DFT results

compound  space group  theory  formation energy [eV/atom]
dipotassium diselenide  No. 189  r2SCAN+rVV10  -1.1